Simulation summary

| Formula | Space group | System | Theory | Remark | Result |
|---|---|---|---|---|---|
| Ni1 Rh1 Zn2 | #123 | - | r2SCAN+rVV10 | - | electronic density of states near the Fermi level (within about 0.2 eV) 0.344 states/eV per atom; average vF 5.224 10⁵ m/s |
| Hg2 Se1 Te3 Zn2 | #156 | -2.4% biaxial strain in (10-10), no Poisson relaxation | PET-MAD-S 1.6 (machine-learned potential) | - | lowest q = 0 optical phonon frequency ν_opt (minus sign if imaginary) 19.27 1/cm |
| Cs2NaHgF6 | Fm-3m | at 4 GPa | optPBE-vdW | without LO-TO splitting | highest Γ-point phonon frequency 438 1/cm |
| Cd2 Mg1 Te3 | #6 | - | r2SCAN meta-GGA | - | formation energy from the elements -0.73 eV atom⁻¹ |
| NaSr2AcTe2Se2 | P2/m | +3% uniaxial strain along [010] | r2SCAN meta-GGA | - | static k value 14.5 |
| Ga3 La2 Sr1 | #123 | - | DFT (PBEsol) | without LO-TO splitting | highest Γ-point phonon frequency 135 1/cm |
| Fe1 Mn2 Ni1 | #25 | - | DFT (PBEsol) | - | polycrystalline shear wave velocity 4.073 km/s; Debye temperature ΘD from the average sound velocity 624.2 K |
| Pb1 S1 Se2 Te1 Zn3 | #8 | - | TPSSh | - | calculated smallest direct gap 2.305 eV |